First-principles data

[dielectric-dependent PBE0] amorphous Hf0.8La0.2O1.9 on GaN (remark: a learned potential made the glass): calculated Eg,ins = 6.22 eV
[r²SCAN] C₂DyOs₂Ru₂ScSi₂ (Amm2) (remark: 4f moments left out): magnetic moment per atom = 0.00 Bohr magnetons per atom
[HSE06 + SOC] In₀.₃₇₅Ga₀.₆₂₅As₀.₈₁₂₅Sb₀.₁₈₇₅/GaAs₁₋ₓSbₓ (x = 0.4375) heterojunction, coherently strained to (001)-oriented InP: ΔEc (GaAs₀.₅₆₂₅Sb₀.₄₃₇₅ relative to In₀.₃₇₅Ga₀.₆₂₅As₀.₈₁₂₅Sb₀.₁₈₇₅) = 0.334 eV, ΔEv (In₀.₃₇₅Ga₀.₆₂₅As₀.₈₁₂₅Sb₀.₁₈₇₅ relative to GaAs₀.₅₆₂₅Sb₀.₄₃₇₅) = -0.149 eV, calculated bandgap of In₀.₃₇₅Ga₀.₆₂₅As₀.₈₁₂₅Sb₀.₁₈₇₅ = 0.505 eV, calculated bandgap of GaAs₀.₅₆₂₅Sb₀.₄₃₇₅ = 0.690 eV
[r2SCAN+rVV10] Cmcm CaSO4(010) on P4/mbm KAlF4(001): ideal work of separation = 0.190 J/m², minimum distance across the interface d_min = 2.73 Å, interface dipole = 0.327 eV
[r²SCAN] N₂SrTa (R3̄m): average volume per atom = 13.2 Å³/atom
[r2SCAN+rVV10 with HSE06 band edges] PbTe (110) covered by InSb (110), fit 2: ΔEv (InSb relative to PbTe) = 0.396 eV, ΔEc (InSb relative to PbTe) = 0.0996 eV
[r2SCAN+rVV10] Im-3m Fe(110) on I-42m Zr3GeO8(103): minimum distance across the interface d_min = 1.94 Å, interface dipole = 0.476 eV
[r²SCAN] AlBeCuS₇Si₂ (P3₁): magnetic moment per atom = 0.00 Bohr magnetons per atom
[r2SCAN+rVV10] LaZn₅ (101̄0) deposited on Ge (110) (remark: this method failed a lab check: work of separation): ideal work of separation = 2.39 J/m²
[r²SCAN] Cd/InP (110) Schottky contact: specific interface energy γi = 0.518 J/m²
[r2SCAN+rVV10 with HSE06 band edges] CaPtO₃ (110) covered by cubic CdS (110): ΔEv (CdS relative to CaPtO₃) = -0.843 eV, ΔEc (CdS relative to CaPtO₃) = -1.84 eV
[r2SCAN+rVV10 with HSE06 band edges] AgGaS₂ (110) covered by RbF (100): ΔEv (RbF relative to AgGaS₂) = -1.94 eV, ΔEc (RbF relative to AgGaS₂) = 3.53 eV